formula	symmetry	system	method	remark	result
Pt2Se4Te2Zr	P3m1, No. 156	Ta_Zr center, on 1 of 4 sublattice sites	HSE06+D3(BJ)	-	density of states within about 0.4 eV of the Fermi level 0.199 states/eV per atom
Ca3PtZn8	R-3m, No. 166	-	HISS	-	density of states within about 0.4 eV of the Fermi level 0.333 states/eV per atom
Cu5Rh3	R-3m, No. 166	neutral V_Rh center, 32-site supercell	vdW-DF-C09	-	density of states within about 0.4 eV of the Fermi level 0.872 states/eV per atom
CaNi4Sb2	I4/mcm, No. 140	-	LDA	-	density of states within about 0.4 eV of the Fermi level 0.641 states/eV per atom
AsLaPd	P6_3/mmc, No. 194	Ge_As center, on 1 of 8 sublattice sites	r2SCAN	doubtful: the average over energy may be far from the value at the Fermi level itself, and can even change the other way	density of states within about 0.4 eV of the Fermi level 0.213 states/eV per atom
Co3NiO8	R-3m, No. 166	neutral V_O center (next to 2 Co and 1 Ni), 24-site supercell	r2SCAN+rVV10	doubtful: the cells may differ in a second way, such as a distortion that only some of them made, so their differences needn't come from the stated change	density of states within about 0.4 eV of the Fermi level 0.356 states/eV per atom; spin polarisation near the Fermi level -71.43 %; largest spin moment on one atom 0.909 μB
Ir2NbRu	P4/mmm, No. 123	neutral Nb_Ru center, 32-site supercell	r2SCAN+D3(BJ)+SOC	-	density of states within about 0.4 eV of the Fermi level 0.656 states/eV per atom
Cu3IrMg4	P4/mmm, No. 123	neutral Mg_Cu center (site 3 of 3), 32-site supercell	vdW-DF-cx	-	density of states within about 0.4 eV of the Fermi level 0.373 states/eV per atom
CoMoTiV	P4mm, No. 99	Cu_Co center, on 1 of 8 sublattice sites	r2SCAN	-	density of states within about 0.4 eV of the Fermi level 0.899 states/eV per atom
AlCTa2 MAX phase	P6_3/mmc, No. 194	N_C center, on 1 of 8 sublattice sites	HSE06	-	density of states within about 0.4 eV of the Fermi level 0.265 states/eV per atom
Mo5N8V3	P-3m1, No. 164	neutral Vac_Mo center (site 3 of 3), 32-site supercell	HSE06	-	density of states within about 0.4 eV of the Fermi level 0.352 states/eV per atom
AsScTe	P4/nmm, No. 129	neutral Sc_i center, 24-site supercell	HSE06	-	density of states within about 0.4 eV of the Fermi level 0.117 states/eV per atom
Bi2Pd	Fm-3m	Sb substituting for Bi, 1 in 16	HSE06	-	density of states within about 0.4 eV of the Fermi level 0.327 states/eV per atom
BaCu4As2	R-3m	neutral Ba vacancy, 28-atom cell	r2SCAN	-	density of states within about 0.4 eV of the Fermi level 0.248 states/eV per atom
ThRh2B2C	I4/mmm	-	HSE06	-	density of states within about 0.4 eV of the Fermi level 0.145 states/eV per atom
Cr5V3	P4/mmm, No. 123	neutral Vac_Cr center (next to 8 V), 32-site supercell	LDA	-	density of states within about 0.4 eV of the Fermi level 0.805 states/eV per atom
Au3BaGe	P4/nmm, No. 129	In_Au center (site 1 of 3), 8.33% In substitution	r2SCAN	-	density of states within about 0.4 eV of the Fermi level 0.383 states/eV per atom
Co3PtNi3	P63/m	-	r2SCAN+rVV10	-	density of states within about 0.4 eV of the Fermi level 0.909 states/eV per atom; spin polarisation near the Fermi level -67.93 %; largest spin moment on one atom 2.031 μB
Mg10Zn3Ga3	P-62m	neutral Zn-on-Ga antisite, 32-atom cell	PBEsol	-	density of states within about 0.4 eV of the Fermi level 0.376 states/eV per atom
CuGaY4Zn2	R-3m, No. 166	Mg_Zn center, on 1 of 8 sublattice sites	HSE06	-	density of states within about 0.4 eV of the Fermi level 0.630 states/eV per atom
Fe4MoPt	F-43m, No. 216	Pb_Mo center, on 1 of 4 sublattice sites	r2SCAN	doubtful	density of states within about 0.4 eV of the Fermi level 0.683 states/eV per atom; spin polarisation near the Fermi level -35.12 %; net spin moment of the cell 38.36 μB; largest spin moment on one atom 2.744 μB
AsAuC2Mn4	P-6m2, No. 187	Re_Mn center (site 1 of 2), on 1 of 16 sublattice sites	HSE06	-	density of states within about 0.4 eV of the Fermi level 0.331 states/eV per atom; spin polarisation near the Fermi level -6.18 %; net spin moment of the cell 45.44 μB; largest spin moment on one atom 3.354 μB
YPo	Fm-3m	Bi substituting for Po, 25% Bi	LDA+SOC	-	density of states within about 0.4 eV of the Fermi level 0.607 states/eV per atom
GaIn5P2Sb4	P1, No. 1	-	HSE06	-	density of states within about 0.4 eV of the Fermi level 0.037 states/eV per atom